DFT results

Crystal	Space group	Method	Permittivity at 633 nm (ε1)	Permittivity at 633 nm (ε2)
FeNiTa₄	I422	r2SCAN	0.63	29